DFT results

We ran r2SCAN+rVV10 on the reaction Al-O + NH3 → Al-NH2 + H-O of one molecule with one Al-O bond in amorphous-phase HfAl2O5 (at one 1.83 Å bond picked for a low transition state and for a low product, with the attacked Al bonded to 4 O, and the leaving O to 2 Al and 1 Hf at angles of 109° and 132° to the bond, with the molecule beside it, before it reacts) (remark: a learned potential made the glass; other bonds change too) and found that its Bader effective charge of the Al being attacked is 2.49 e, its leaving O Bader charge is -1.56 e, its Bader charge of the molecule-derived N is -1.42 e and its Bader effective charge of the H atom that undergoes transfer is 0.47 e.